First-principles data

Compound  Symmetry  Functional  Remark  Mean electronic relative permittivity  Long-wavelength refractive index (mean over directions)
ScAcAg₂Se₄  P2/m  EV93  -  8.771  2.962
TiSiC₂  P3m1  GGA-PBEsol  doubtful  14.01  3.743